DFT results

[r2SCAN] SrY2Ge4O12 (space group P4/nbm), (111) surface: surface energy = 1.1 J m⁻²
[r2SCAN] TiNi5Pt5ZnAl8 (space group I-4): density ρ = 9.99 g/cm³, E_coh = 5.11 eV atom⁻¹, DOS at the Fermi level = 0.409 per eV per atom
[r2SCAN] Al2SiO (space group R-3m), (01-15) surface plane (remark: perhaps lowered by a distortion): surface energy = 1.2 J m⁻²
[r2SCANh] NaBa31Ti7PN32 (space group P1): volume = 21 Å3/atom
[HSE06] alpha-Tb2S3: density ρ = 6.35 g/cm³, formation energy with respect to competing phases = 16 meV atom⁻¹ [experiment: density = 6.35 g/cm³ (type A, calculated (X-ray) density)]
[r2SCAN+rVV10] KTlBr4 (space group I4mm): volume = 35 Å3/atom
[r2SCAN+rVV10] AgGaP2S6 (space group C2): formation enthalpy = -0.4 eV atom⁻¹
[r2SCAN+U] MnW3O12 (space group P-1): compression modulus = 51 GPa
[r2SCANh] Lu2Se3 (space group R-3c): calculated min. direct gap = 3.24 eV, density ρ = 7.20 g/cm³, formation energy with respect to competing phases = 32 meV atom⁻¹
[PBEsol] Ca2Ru2Al2B (space group I4/mmm), (001) surface plane: surface energy = 0.5 J m⁻²
[r2SCAN] MoCoP (space group P-62m): compression modulus = 268 GPa
[r2SCAN] Al2S3 (space group Cc): compression modulus = 36 GPa
[r2SCAN+rVV10] Cu2Te3 (space group C2/m), (113) surface: surface energy = 0.4 J m⁻²
[PBEsol] Ba2Zn (space group I4/mmm): volume = 40 Å3/atom
[r2SCAN] OsPt3Si2 (space group P-4m2), (101) surface plane: surface energy = 1.9 J m⁻²
[r2SCAN] GdMg11Si12O35N (space group Pm): density ρ = 4.43 g/cm³, formation energy with respect to competing phases = 287 meV atom⁻¹, E_coh = 5.82 eV atom⁻¹
[r2SCAN] Ti10O19 (space group P-1), (011) surface plane: surface energy = 1.1 J m⁻²
[r2SCAN] Ga3Zr8Si5Te8 (space group Pm): compression modulus = 40 GPa
[r2SCAN+rVV10] KNi2AlGe (space group P4/nmm): density ρ = 4.25 g/cm³, E_coh = 4.01 eV atom⁻¹, DOS at the Fermi level = 0.747 per eV per atom
[r2SCAN] MnNiAl2 (space group P-3m1): elastic shear modulus = 72 GPa, E-modulus = 180 GPa
[r2SCAN] Nb7C6 (space group C2/m), (13-5) surface plane: surface energy = 1.8 J m⁻²
[HSE06] Cs2Mo6Se3S3 (space group P-3): calculated min. direct gap = 0.56 eV
[r2SCAN+U] Fe2Mo3O12 (space group R-3c), element: O: surface V_O formation energy = 3.61 eV
[LDA] Hf15NbGe16 (space group Cm): compression modulus = 151 GPa